DFT results

PBEsol predicts that CaBaGe4S10 in #1 (remark: doubtful) has a static k value of 18. r2SCAN predicts that SnC in #136 (-0.5% [001] uniaxial strain) has a volume per atom of 17 Å³ per atom. B3LYP predicts that AlGa4InN6 in #156 has a theoretical E_g (direct) of 2.668 eV. PET-OMat-S (machine-learned potential) predicts that Ti2WHfSi4 in #6 has a G_VRH of 95.40 GPa, an E_Hill of 239.8 GPa, a Voigt-Reuss-Hill Poisson ratio ν_VRH of 0.257, a polycrystalline longitudinal sound velocity of 6.112 km s⁻¹, a transverse elastic wave velocity in the polycrystal of 3.497 km s⁻¹ and a Debye temperature from elastic wave velocities of 467.2 K. HISS predicts that InZnAu4La in #119 has a theoretical energy gap of 0.0 eV. PBEsol gives Ba2HfSe4 in I4/mmm (+1.5% biaxial strain in the (001) plane) a theoretical E_g (direct) of 0.552 eV. PBEsol predicts that Pt3Cu2La in #65 (remark: without LO-TO splitting) has a highest phonon wavenumber at q = 0 (without LO–TO splitting) of 250 cm-1. optB88-vdW gives W2InCsO8 in #164 an electron effective mass of 1.37 m₀.